Calculated properties

With r2SCAN, we obtain for BaSr2Cl6 (space group P-6) (-1.5% biaxial strain in the (0001) plane) a lattice constant a of 7.769 angstrom, a c of 4.527 angstrom, a density ρ of 3.686 g/cm3, an avg. NN distance r_NN of 3.017 angstrom, a shortest Cl–neighbor distance in the first coordination shell of 2.903 angstrom and a largest Cl–ligand distance in the first coordination shell of 3.667 angstrom.